Computed values

Calculations on LaLuSc2Al4O12 (C2/m) with optB88-vdW (remark: doubtful: it includes the strain energy of another functional's geometry) yield an energy of mixing from LaScAl2O6 and LuScAl2O6 in the P-3m1 structure of -7.798 meV/atom.